{"compound": "tin platinum sulfide (SnPt2S6)", "system": "sheet", "method": "WC", "electron affinity χ [eV]": 4.48}
{"compound": "SnSSe", "system": "sheet, ε_biax = +2.4% in plane", "method": "r²SCAN", "remark": "doubtful", "electron affinity χ [eV]": 5.19}
{"compound": "Hf2SnS3Se3", "system": "sheet, ε_biax = -1.5% in plane", "method": "r²SCAN", "electron affinity χ [eV]": 5.39}
{"compound": "Bi2Al2As3I3", "system": "sheet", "method": "rVV10", "remark": "doubtful", "electron affinity χ [eV]": 4.35}
{"compound": "tungsten molybdenum telluride (WMoTe4)", "system": "sheet", "method": "r²SCAN", "electron affinity χ [eV]": 3.84}
{"compound": "Zr2Se3S", "system": "sheet, -1.5% biaxial strain in its plane", "method": "MS2", "electron affinity χ [eV]": 5.27}
{"compound": "AlNbAs2Br2", "system": "sheet", "method": "GGA-PBEsol", "remark": "doubtful", "electron affinity χ [eV]": 4.92}
{"compound": "germanium(II) telluride (GeTe)", "system": "sheet, ε_biax = +2% in plane", "method": "GGA-PBEsol", "electron affinity χ [eV]": 3.51}
{"compound": "NiClI", "system": "sheet, ε_biax = +1% in plane", "method": "LDA+U", "remark": "doubtful", "electron affinity χ [eV]": 5.54}
{"compound": "dithallium selenide (Tl2Se)", "system": "sheet", "method": "LDA", "electron affinity χ [eV]": 3.50}
{"compound": "PbSe", "system": "sheet, on the lattice of SnSe", "method": "r²SCAN", "electron affinity χ [eV]": 2.77}
{"compound": "In2SeS", "system": "sheet, ε_biax = +3% in plane", "method": "GGA-PBE", "remark": "doubtful", "electron affinity χ [eV]": 5.11}
{"compound": "gallium monosulfide (GaS)", "system": "sheet, ε_biax = +1.2% in plane", "method": "LDA", "electron affinity χ [eV]": 3.77}
{"compound": "SnGeS2Se2", "system": "sheet", "method": "HSE", "remark": "doubtful", "electron affinity χ [eV]": 5.18}
{"compound": "HfSnS2Se2", "system": "sheet, -2% in-plane uniaxial strain perpendicular to the shortest lattice vector", "method": "r²SCAN", "remark": "doubtful", "electron affinity χ [eV]": 6.15}
{"compound": "Al2SeS", "system": "sheet, ε_biax = +3% in plane", "method": "HSE06@PBE", "remark": "doubtful", "electron affinity χ [eV]": 3.74}